Simulation summary

Si(100)-(2×1) with the dangling bond of each dimer atom saturated by H, band of the Si-H stretch of SiH bonded to three Si (one mode per cell) at the reacting site after the step Si-H* + SiMe3Cl → Si-SiMe3* + HCl, 1.2 nm² cell
functional: r2SCAN+rVV10
remark: not checked against measurements; this method's intensities are noisy on Si and Ge, and weak ones by twofold or more; the product may have lower forms
IR intensity per cell with the field normal to the surface: 13 km/mol